First-principles data

Calculations on Sr7Cu24PtO32 (Cmm2) with r²SCAN+U yield a density of 5.58 g/cm³ and an energy above competing phases of 61 meV/atom. Calculations on Ba4BeO5 (P21) with DFT (r2SCAN) yield a volume of 18.9 Å³ per atom. Calculations on (H3O)UO2(HSeO3)(SeO4) (P21/c) with hybrid DFT (HSE06) yield a calculated least direct gap of 4.50 eV and a calculated band gap with spin-orbit coupling of 4.22 eV. Calculations on Pt3Te8 (P-3m1) with DFT (r2SCAN) yield a net moment of 0.00 μB per atom. With r²SCAN+U, we obtain for K6FeW2O12 (C2/m) (remark: the crystal is unstable) an energy to give off O2 of 0.04 eV per molecule. With DFT (r2SCAN), we obtain for RaSnO3 (P63/mmc) a net moment of 0.00 μB per atom. With HSE06+D3, we obtain for Au4NbSb4P7F48 (P1) an energy of formation of -2.30 eV per atom. When K2Sn2O3 (rhombohedral, R-3m) is measured, the density is 3.98 g/cm³. With DFT (r2SCAN), we obtain for cubic K2Sn2O3 a density of 4.13 g/cm³, an energy above competing phases of -54 meV/atom and a cohesive energy of 3.98 eV/atom. Calculations on a neutral vacancy on the Mn sublattice (V_Mn) in Th3MnSi5 (Fdd2) (Mn-rich limit) with DFT (r2SCAN) yield a defect formation energy of 0.38 eV. Calculations on BaHf15O31 (P1) with hybrid DFT (HSE06) yield a calculated band gap of 4.92 eV. With DFT (r2SCAN), we obtain for a CaPd4Al(30-31) slab (P6/mmm) a surface energy of 1.35 J/m². Calculations on Na3ScCl6 (P-31c) (ISPIN = 1) with r²SCAN+rVV10 yield a density of 2.24 g/cm³ and a cohesive energy of 3.83 eV/atom. Calculations on CaNiSn (Pnma) with DFT (r2SCAN) yield a density of 5.79 g/cm³, an energy above competing phases of 4 meV/atom, a cohesive energy of 3.83 eV/atom and a states at Fermi level of 0.54 per eV per atom. Calculations on GdAg8Hg16B7Se32 (P-4) with r²SCAN+rVV10 yield an energy of formation of -0.22 eV per atom. Calculations on Tl3HgCdTa3O14 (C2/c) with DFT-PBEsol yield a net moment of 0.00 μB per atom. With hybrid DFT (HSE06), we obtain for Hf2N2Po (P42/nmc) a calculated least direct gap of 1.51 eV and a calculated band gap with spin-orbit coupling of 0.95 eV. Calculations on KLa2Te3 (P-3m1) with r²SCAN+rVV10 yield a density of 5.29 g/cm³, an energy above competing phases of 9 meV/atom, a cohesive energy of 4.58 eV/atom and a states at Fermi level of 0.34 per eV per atom. Calculations on neodymium tantalate (P21/c) with PBE0 yield a density of 8.15 g/cm³. With DFT (r2SCAN), we obtain for NiV9O15 (P-1) a volume of 9.9 Å³ per atom. Calculations on Co5AlB4 (Pmmm) with DFT (r2SCAN) yield a calculated band gap of 0.00 eV. Calculations on Zr5Te4 (I4/m) with DFT (r2SCAN) yield a bulk modulus of 72 GPa. Calculations on a NaSr7O7F(100) slab (P213) (same facet, different termination) with DFT-PBEsol yield a surface energy of 0.55 J/m². Calculations on NaTlCu12Al16Th2O48 (Fm-3) with DFT (r2SCAN) yield a shear modulus of 138 GPa and a Young's modulus of 344 GPa. With r²SCAN+rVV10, we obtain for Th2BiSe (R-3m) a volume of 29.8 Å³ per atom. Measurements on AgInSe2 (I-42d) find a formation enthalpy of -241.8 kJ/mol. Calculations on AgInSe2 (R-3m) with r²SCAN+rVV10 yield an energy of formation of -0.48 eV per atom. Calculations on an ordered NaBa1.5Sr1.5CaB3N6(10-14) slab (R-3m) with DFT (r2SCAN) (remark: may be polar) yield a surface energy of 1.02 J/m². Calculations on RuIr3O8 (Immm) with DFT (r2SCAN) yield a shear modulus of 108 GPa and a Young's modulus of 287 GPa. With hybrid DFT (HSE06), we obtain for ordered In1.5Al0.5O3 (R3) a calculated least direct gap of 3.49 eV and a calculated band gap with spin-orbit coupling of 3.39 eV. With r²SCAN+D4, we obtain for LaAlN2 (I-42d) a bulk modulus of 143 GPa. With DFT (r2SCAN), we obtain for VWC2 (P63/mmc) a density of 11.16 g/cm³, a cohesive energy of 7.29 eV/atom and a states at Fermi level of 0.418 per eV per atom. Calculations on Cs2MgCl4 (I4/mmm) with hybrid DFT (HSE06) yield a calculated band gap of 6.23 eV. With DFT (r2SCAN), we obtain for a Ti2CuGa5(112) slab (P4/mmm) (remark: on (112), with the saddle 0.09 eV below the gas) a barrier to splitting gaseous H2 in r2SCAN of 0 eV.